Computed values

Mg3ZnO4 (space group Cmmm) / r²SCAN / density-of-states mass of conduction electrons 0.33 m0 / effective conduction band density of states (300 K) 4.8e+18 per cm³ / energy separation to the next conduction band 3.59 eV / effective mass of holes 3.4 m0 / hole density-of-states effective mass 18 m0 / effective valence band density of states (300 K) 1.9e+21 per cm³
LiTlPaSe3 (space group P21/m) / r2SCAN+rVV10 / density-of-states mass of conduction electrons 4.7 m0 / effective conduction band density of states (300 K) 2.6e+20 per cm³ / separation between the lowest conduction band and the next one of the same spin 0.04 eV / hole density-of-states effective mass 20 m0 / effective valence band density of states (300 K) 2.2e+21 per cm³ / splitting between the top valence band and the next same-spin band 0.05 eV
RbAu(SeO$_{4}$)$_{2}$ (space group P$\bar{1}$, No. 2) / r²SCAN / density-of-states mass of conduction electrons 12 m0 / effective conduction band density of states (300 K) 1e+21 per cm³ / energy separation to the next conduction band 1.39 eV / effective mass of holes 3.4 m0 / hole density-of-states effective mass 3.5 m0 / effective valence band density of states (300 K) 1.7e+20 per cm³
La$_{2}$MoO$_{5}$ (space group P4/m, No. 83) / r2SCAN+U / density-of-states mass of conduction electrons 7.6 m0 / effective conduction band density of states (300 K) 5.3e+20 per cm³ / separation between the lowest conduction band and the next one of the same spin 0.00 eV / effective mass of holes 3.9 m0 / hole density-of-states effective mass 7.5 m0 / effective valence band density of states (300 K) 5.1e+20 per cm³
Rb$_{2}$NiMnCl$_{6}$ (space group R$\bar{3}$m, No. 166) / r2SCAN+U+rVV10 / density-of-states mass of conduction electrons 3.1 m0 / effective conduction band density of states (300 K) 1.3e+20 per cm³ / separation between the lowest conduction band and the next one of the same spin 0.26 eV / separation between the spin-up and spin-down conduction band minima 2.05 eV / effective mass of holes 2.9 m0 / hole density-of-states effective mass 5.0 m0
C17H17BrO5 (space group P21) / r2SCAN+rVV10 / density-of-states mass of conduction electrons 4.4 m0 / effective conduction band density of states (300 K) 2.3e+20 per cm³ / energy separation to the next conduction band 0.00 eV / effective mass of holes 34 m0 / hole density-of-states effective mass 18 m0 / effective valence band density of states (300 K) 1.9e+21 per cm³
CaSb$_{3}$O(PO$_{4}$)$_{3}$ (space group P2$_{1}$/m, No. 11) / r²SCAN / density-of-states mass of conduction electrons 1.5 m0 / effective conduction band density of states (300 K) 4.4e+19 per cm³ / energy separation to the next conduction band 0.36 eV / effective mass of holes 3.8 m0 / hole density-of-states effective mass 7.4 m0 / effective valence band density of states (300 K) 5e+20 per cm³
Rb$_{2}$Li$_{3}$Cl$_{5}$ (space group Immm, No. 71) / r²SCAN / density-of-states mass of conduction electrons 0.62 m0 / effective conduction band density of states (300 K) 1.2e+19 per cm³ / energy separation to the next conduction band 1.38 eV / effective mass of holes 6.6 m0 / hole density-of-states effective mass 11 m0 / effective valence band density of states (300 K) 9.6e+20 per cm³
H$_{2}$SeBr$_{6}$ (space group C2/c, No. 15) / r2SCAN+rVV10 / density-of-states mass of conduction electrons 4.8 m0 / effective conduction band density of states (300 K) 2.6e+20 per cm³ / energy separation to the next conduction band 0.00 eV / effective mass of holes 2.5 m0 / hole density-of-states effective mass 5.9 m0 / effective valence band density of states (300 K) 3.6e+20 per cm³
NaNbSe2 (space group P63/mmc) / r²SCAN / density-of-states mass of conduction electrons 2.1 m0 / effective conduction band density of states (300 K) 7.6e+19 per cm³ / energy separation to the next conduction band 0.54 eV / effective mass of holes 0.74 m0 / hole density-of-states effective mass 0.75 m0 / effective valence band density of states (300 K) 1.6e+19 per cm³
MgFeF$_{4}$ (space group P$\bar{1}$, No. 2) / r2SCAN+U / density-of-states mass of conduction electrons 4.7 m0 / effective conduction band density of states (300 K) 2.5e+20 per cm³ / separation between the lowest conduction band and the next one of the same spin 0.10 eV / separation between the spin-up and spin-down conduction band minima 0.09 eV / hole density-of-states effective mass 26 m0 / effective valence band density of states (300 K) 3.3e+21 per cm³
C$_{11}$H$_{15}$N$_{5}$O$_{2}$ (space group P$\bar{1}$, No. 2) / r2SCAN+rVV10 / density-of-states mass of conduction electrons 13 m0 / effective conduction band density of states (300 K) 1.2e+21 per cm³ / energy separation to the next conduction band 0.00 eV / effective mass of holes 5.1 m0 / hole density-of-states effective mass 5.4 m0 / effective valence band density of states (300 K) 3.2e+20 per cm³
MnTiS$_{3}$ (space group R$\bar{3}$, No. 148) / r²SCAN / density-of-states mass of conduction electrons 8.3 m0 / effective conduction band density of states (300 K) 6e+20 per cm³ / separation between the lowest conduction band and the next one of the same spin 0.04 eV / effective mass of holes 1.5 m0 / hole density-of-states effective mass 5.9 m0 / effective valence band density of states (300 K) 3.6e+20 per cm³
MgHgZn$_{2}$Se$_{4}$ (space group I$\bar{4}$2m, No. 121) / r2SCAN+rVV10 / density-of-states mass of conduction electrons 0.13 m0 / effective conduction band density of states (300 K) 1.2e+18 per cm³ / energy separation to the next conduction band 1.92 eV / effective mass of holes 0.72 m0 / hole density-of-states effective mass 1.6 m0 / effective valence band density of states (300 K) 5.3e+19 per cm³
BaEuAg$_{2}$Te$_{2}$F$_{2}$ (space group P4mm, No. 99) / r²SCAN / density-of-states mass of conduction electrons 0.18 m0 / effective conduction band density of states (300 K) 1.8e+18 per cm³ / separation between the lowest conduction band and the next one of the same spin 0.64 eV / separation between the spin-up and spin-down conduction band minima 0.18 eV / hole density-of-states effective mass 30 m0 / effective valence band density of states (300 K) 4e+21 per cm³
Rb$_{3}$CaF$_{6}$ (space group P$\bar{1}$, No. 2) / r²SCAN / density-of-states mass of conduction electrons 8.6 m0 / effective conduction band density of states (300 K) 6.3e+20 per cm³ / effective mass of holes 5.7 m0 / hole density-of-states effective mass 10 m0 / effective valence band density of states (300 K) 8.1e+20 per cm³ / splitting between the top valence band and the next same-spin band 0.01 eV
Ba$_{3}$CaSb$_{2}$O$_{9}$ (space group P$\bar{3}$m1, No. 164) / r²SCAN / density-of-states mass of conduction electrons 0.33 m0 / effective conduction band density of states (300 K) 4.8e+18 per cm³ / energy separation to the next conduction band 3.49 eV / effective mass of holes 2.3 m0 / hole density-of-states effective mass 6.6 m0 / effective valence band density of states (300 K) 4.2e+20 per cm³
SrO$_{2}$ (strontium peroxide) (space group I4/mmm, No. 139) / r²SCAN / density-of-states mass of conduction electrons 0.70 m0 / effective conduction band density of states (300 K) 1.5e+19 per cm³ / energy separation to the next conduction band 0.43 eV / effective mass of holes 2.7 m0 / hole density-of-states effective mass 5.9 m0 / effective valence band density of states (300 K) 3.6e+20 per cm³
Rb$_{5}$I$_{3}$Br$_{2}$ (space group C2/m, No. 12) / r2SCAN+rVV10 / density-of-states mass of conduction electrons 0.36 m0 / effective conduction band density of states (300 K) 5.4e+18 per cm³ / energy separation to the next conduction band 1.31 eV / effective mass of holes 3.0 m0 / hole density-of-states effective mass 3.8 m0 / effective valence band density of states (300 K) 1.9e+20 per cm³
RaCoOsO$_{6}$ (space group P312, No. 149) / r2SCAN+U / density-of-states mass of conduction electrons 6.3 m0 / effective conduction band density of states (300 K) 4e+20 per cm³ / separation between the lowest conduction band and the next one of the same spin 0.00 eV / effective mass of holes 9.0 m0 / hole density-of-states effective mass 8.6 m0 / effective valence band density of states (300 K) 6.4e+20 per cm³
KAgHoCl5 (space group C2/c) / r2SCAN+rVV10 / density-of-states mass of conduction electrons 0.57 m0 / effective conduction band density of states (300 K) 1.1e+19 per cm³ / energy separation to the next conduction band 0.36 eV / effective mass of holes 6.0 m0 / hole density-of-states effective mass 4.5 m0 / effective valence band density of states (300 K) 2.4e+20 per cm³
KNaCd3O4 (space group Cm) / r²SCAN / density-of-states mass of conduction electrons 0.25 m0 / effective conduction band density of states (300 K) 3.2e+18 per cm³ / energy separation to the next conduction band 3.77 eV / effective mass of holes 2.4 m0 / hole density-of-states effective mass 3.8 m0 / effective valence band density of states (300 K) 1.9e+20 per cm³
KFeAsF$_{6}$ (space group C2, No. 5) / r2SCAN+U / density-of-states mass of conduction electrons 1.9 m0 / effective conduction band density of states (300 K) 6.3e+19 per cm³ / separation between the lowest conduction band and the next one of the same spin 0.32 eV / separation between the spin-up and spin-down conduction band minima 0.03 eV / hole density-of-states effective mass 30 m0 / effective valence band density of states (300 K) 4.2e+21 per cm³
Gd2Ge2O7 (space group P1) / r²SCAN / density-of-states mass of conduction electrons 1.3 m0 / effective conduction band density of states (300 K) 3.8e+19 per cm³ / separation between the lowest conduction band and the next one of the same spin 0.04 eV / separation between the spin-up and spin-down conduction band minima 0.01 eV / effective mass of holes 7.4 m0 / hole density-of-states effective mass 6.1 m0
Na3Ce2PuS6 (space group C2/m) / r²SCAN / density-of-states mass of conduction electrons 15 m0 / effective conduction band density of states (300 K) 1.5e+21 per cm³ / separation between the lowest conduction band and the next one of the same spin 0.02 eV / hole density-of-states effective mass 26 m0 / effective valence band density of states (300 K) 3.3e+21 per cm³ / splitting between the top valence band and the next same-spin band 0.02 eV
Mg$_{2}$TaWO$_{6}$ (space group R3, No. 146) / r2SCAN+U / density-of-states mass of conduction electrons 14 m0 / effective conduction band density of states (300 K) 1.3e+21 per cm³ / separation between the lowest conduction band and the next one of the same spin 0.03 eV / effective mass of holes 22 m0 / hole density-of-states effective mass 27 m0 / effective valence band density of states (300 K) 3.5e+21 per cm³
RbNaAgCl$_{3}$ (space group P2$_{1}$/m, No. 11) / r2SCAN+rVV10 / density-of-states mass of conduction electrons 0.61 m0 / effective conduction band density of states (300 K) 1.2e+19 per cm³ / energy separation to the next conduction band 2.23 eV / effective mass of holes 3.8 m0 / hole density-of-states effective mass 6.1 m0 / effective valence band density of states (300 K) 3.8e+20 per cm³
WO2(TeO3) (space group Cc) / r²SCAN / density-of-states mass of conduction electrons 3.2 m0 / effective conduction band density of states (300 K) 1.4e+20 per cm³ / energy separation to the next conduction band 0.61 eV / effective mass of holes 1.5 m0 / hole density-of-states effective mass 1.6 m0 / effective valence band density of states (300 K) 5.3e+19 per cm³
UK3Cl7 (space group Cm) / r2SCAN+U / density-of-states mass of conduction electrons 17 m0 / effective conduction band density of states (300 K) 1.8e+21 per cm³ / separation between the lowest conduction band and the next one of the same spin 0.18 eV / separation between the spin-up and spin-down conduction band minima 1.04 eV / effective mass of holes 36 m0 / hole density-of-states effective mass 11 m0
BaFeOsO$_{6}$ (space group P312, No. 149) / r2SCAN+U / density-of-states mass of conduction electrons 3.7 m0 / effective conduction band density of states (300 K) 1.8e+20 per cm³ / separation between the lowest conduction band and the next one of the same spin 0.54 eV / effective mass of holes 6.0 m0 / hole density-of-states effective mass 7.2 m0 / effective valence band density of states (300 K) 4.9e+20 per cm³
InPuSn$_{2}$Cl$_{8}$ (space group P$\bar{1}$, No. 2) / r2SCAN+rVV10 / density-of-states mass of conduction electrons 11 m0 / effective conduction band density of states (300 K) 8.7e+20 per cm³ / separation between the lowest conduction band and the next one of the same spin 0.00 eV / separation between the spin-up and spin-down conduction band minima 1.33 eV / hole density-of-states effective mass 19 m0 / effective valence band density of states (300 K) 2.1e+21 per cm³
NaSr2MnH6 (space group Fm-3m) / r²SCAN / density-of-states mass of conduction electrons 4.1 m0 / effective conduction band density of states (300 K) 2.1e+20 per cm³ / energy separation to the next conduction band 0.71 eV / effective mass of holes 16 m0 / hole density-of-states effective mass 49 m0 / effective valence band density of states (300 K) 8.7e+21 per cm³